We ran r2SCAN+rVV10 with HSE06 band edges on the SrP (10-10) [P-62m]/BAs (110) [F-43m] heterojunction and found that its ΔEv (SrP relative to BAs) is -0.29 eV and its ΔEc (SrP relative to BAs) is -0.91 eV.

We ran r2SCAN+rVV10 with HSE06 band edges on Pnma Na2S5(110) on P63/mmc InGaO3(0001) and found that its ΔEv (Na₂S₅ relative to InGaO₃) is 2.64 eV and its ΔEc (Na₂S₅ relative to InGaO₃) is 2.13 eV.

When Pnma LaYO3(100) on Fm-3m PbS(110) is calculated with r2SCAN+rVV10 with HSE06 band edges, the ΔEv (LaYO₃ relative to PbS) is -2.54 eV.

When the Ga₂O₃ (10-11) [R-3c]/YAlO₃ (110) [Pnma] heterojunction is calculated with r2SCAN+rVV10 with HSE06 band edges, the ΔEv (Ga₂O₃ relative to YAlO₃) is -0.32 eV and the ΔEc (Ga₂O₃ relative to YAlO₃) is -3.04 eV.

We ran r2SCAN+rVV10 with HSE06 band edges on the In₆S₇ (101) [P2₁/m]/InSe (0001) [P-6m2] heterojunction and found that its ΔEv (In₆S₇ relative to InSe) is 0.83 eV and its ΔEc (In₆S₇ relative to InSe) is 0.43 eV.

When Fm-3m ZrO2(110) on Pca21 HfO2(110) is calculated with r2SCAN+rVV10 with HSE06 band edges, the ΔEv (ZrO₂ relative to HfO₂) is 0.28 eV and the ΔEc (ZrO₂ relative to HfO₂) is -0.77 eV.

When the LiTa₃O₈ (110) [C2/c]/Ba₃SiO₅ (112) [I4/mcm] heterojunction is calculated with r2SCAN+rVV10 with HSE06 band edges, the ΔEv (LiTa₃O₈ relative to Ba₃SiO₅) is -3.24 eV and the ΔEc (LiTa₃O₈ relative to Ba₃SiO₅) is -3.27 eV.

When the Ge (110) [Fd-3m]/ZnSnP₂ (110) [I-42d] heterojunction is calculated with r2SCAN+rVV10 with dielectric-dependent hybrid r2SCAN band edges (remark: not checked against measurements), the ΔEv (Ge relative to ZnSnP₂) is 0.88 eV and the ΔEc (Ge relative to ZnSnP₂) is -0.29 eV.

When the TiO₂ (100) [P4₂/mnm]/Gd₂O₃ (110) [Ia-3] heterojunction is calculated with r2SCAN+rVV10 with HSE06 band edges (remark: 4f levels left out), the ΔEv (TiO₂ relative to Gd₂O₃) is 0.11 eV and the ΔEc (TiO₂ relative to Gd₂O₃) is -1.90 eV.

When the Ar (110) [Fm-3m]/Mg₂Ge (110) [Fm-3m] heterojunction is calculated with r2SCAN+rVV10 with HSE06 band edges, the ΔEv (Ar relative to Mg₂Ge) is -6.98 eV and the ΔEc (Ar relative to Mg₂Ge) is 3.01 eV.

We ran r2SCAN+rVV10 with HSE06 band edges on the GaF₃ (10-14) [R-3c]/PbTe (100) [Fm-3m] heterojunction and found that its ΔEv (GaF₃ relative to PbTe) is -8.11 eV.

We ran r2SCAN+rVV10 with HSE06 band edges on R-3m RbSmSe2(10-11) on P-4m2 InGaP2(112) [zincblende (110)] (remark: 4f levels left out) and found that its ΔEv (RbSmSe₂ relative to InGaP₂) is -0.42 eV and its ΔEc (RbSmSe₂ relative to InGaP₂) is 0.31 eV.

When the PdS₂ (001) [Pbca]/ScVO₄ (101) [I4₁/amd] heterojunction is calculated with r2SCAN+rVV10 with HSE06 band edges, the ΔEv (PdS₂ relative to ScVO₄) is 1.90 eV and the ΔEc (PdS₂ relative to ScVO₄) is -1.33 eV.

When the CoAsS (120) [Pca2₁]/AgCoO₂ (10-10) [P6₃/mmc] heterojunction is calculated with r2SCAN+rVV10 with HSE06 band edges, the ΔEv (CoAsS relative to AgCoO₂) is 0.49 eV and the ΔEc (CoAsS relative to AgCoO₂) is -0.52 eV.

We ran r2SCAN+rVV10 with HSE06 band edges on the Ge (110) [Fd-3m]/MgAs₄ (100) [P4₁2₁2] heterojunction and found that its ΔEv (Ge relative to MgAs₄) is 0.45 eV and its ΔEc (Ge relative to MgAs₄) is -0.28 eV.

When the Sn₂S₃ (101) [Pnma]/SrTiO₃ (110) [Pm-3m] heterojunction is calculated with r2SCAN+rVV10 with HSE06 band edges, the ΔEv (Sn₂S₃ relative to SrTiO₃) is 1.69 eV and the ΔEc (Sn₂S₃ relative to SrTiO₃) is -0.43 eV.